* COH* → CO* + H* on the Si-terminated Mo3Si(110) surface: r²SCAN+rVV10//rev-vdW-DF2 (remark: not checked against measurements) reaction energy (each species adsorbed separately) -1.10 eV
* amorphous Si3N4 with 4.3 NH2 and 4.3 NH per nm², reaction [C4H10O3Si]H* + HfCl4 → [C4H10O3Si]HfCl3* + HCl at a full inhibitor layer of butyltrihydroxysilane (bound by Si(nBu)(OH)3 + NH2* → SiC4H11O3* + NH3; 3.4 per nm²), less one molecule per cell,, 1.16 nm² cell: ωB97M-V//r²SCAN+rVV10 (remark: not checked against measurements; its edge-sharing tetrahedra may be unusually reactive; one patch of a glass that a learned potential made; the reference layer relaxed to a lower form; the slab has a lower form) reaction energy (from the separated reactants to the adsorbed products) -0.92 eV, reaction energy (from the separated reactants to the separated products) -0.62 eV